First-principles data

At the RPBE//r2SCAN+rVV10 level, the etch step (*O)SiF3 + FNO(g) → *ONO + SiF4(g) (FNO breaking the last Si-O back bond; once the site has reacted with 2 HF) on a-SiO$_2$ with 4.1 F atoms/nm² (Si site, reactant r(Si-F) = 1.56, 1.57, 1.57 Å and r(Si-O) = 1.60 Å, rupture of the 1.60 Å bond, A$_{cell}$ = 1.45 nm²) (remark: r2SCAN+rVV10 missed its lab check on barriers; a lower path may exist; one patch of a glass that a learned potential made; one site of one small amorphous model; the surface is metastable, as it has a lower form) shows an activation barrier (from the adsorbed state) of 1.22 eV, a transition-state energy (relative to the separated reactants) of 0.95 eV and a reverse barrier (from the adsorbed products) of 0.26 eV.
At the transition-state theory on ωB97M-V//r2SCAN+rVV10 level, the ligand transfer O* + CF4 → O-CF3* + F*, which hands F to a top In atom (originally bonded to 5 O) on (111)-oriented bixbyite In$_2$O$_3$ with a clean surface (A = 1.78 nm² per surface cell) (remark: not checked against measurements; the ligand ends on another atom) shows a log10 of the rate of crossing the barrier in s⁻¹ (from the gas at 1 Torr, per free site, 150 °C) of -26.5, a log10 of the rate of crossing the barrier in s⁻¹ (from the gas at 1 Torr, per free site, 250 °C) of -20.9, a log10 of the rate of crossing the barrier in s⁻¹ (from the gas at 1 Torr, per free site, 350 °C) of -17.2, a log10 of the rate constant of crossing the barrier in s⁻¹ (from the adsorbed state, 150 °C) of -20.2, a log10 of the rate constant of crossing the barrier in s⁻¹ (from the adsorbed state, 250 °C) of -14.1 and a log10 of the rate constant of crossing the barrier in s⁻¹ (from the adsorbed state, 350 °C) of -10.0.
According to r2SCAN+rVV10, the band of the Si-Cl stretch of Cl bonded to Si (one mode per cell) at the reacting site before the step Cl* + H* → HCl(g) (with one atom from each of two neighbouring top atoms that aren't dimerised (SiH-Cl and GeH-H); each site atom also has an outer H) on otherwise H-covered Si(001)-2×1 (2.4 nm² cell) has a mean length of the stretching bonds of 2.072 Å and a Cartesian force constant between the bond's two atoms (along the bond) of 13.7 eV/Å².
According to transition-state theory on PBEsol with r2SCAN+rVV10's prefactor, a lone W adatom at a square-microfaceted A step on Os(0001) (remark: the same calculation in r2SCAN+rVV10 missed its lab check on barriers) has a rate per path of hopping along the step's foot (25 °C) of 8.8e-15 s⁻¹, a rate per path of hopping along the step's foot (100 °C) of 1.9e-09 s⁻¹, a rate per path of hopping along the step's foot (250 °C) of 0.0024 s⁻¹ and a rate per path of hopping along the step's foot (400 °C) of 5.7 s⁻¹.